| Formula | Symmetry | Case | Theory | Result | experiment |
|---|---|---|---|---|---|
| barium thiocyanate (Ba(SCN)2) | C2/c, No. 15 | (001)-oriented surface, terminated by N over C, from the bulk band edges | HSE06 | ionization energy 7.40 eV | - |
| zinc orthoarsenate (Zn3(AsO4)2) | P21/c, No. 14 | - | r²SCAN | ΔE_hull 6 meV/atom; E_coh per atom 4.05 eV/atom; ρ 4.58 g/cc | Zn3(AsO4)2 (phase not stated): density 4.913 g/cm³ (288 K) |